Computed values

## Cu2Cr3SbSe8 (R-3m), spins parallel
GGA-PBEsol results
max. atomic spin moment m_s: 2.745 μB
electronic density of states near the Fermi level (within about 0.4 eV): 0.388 states/eV per atom
spin polarization near E_F: 38.58 %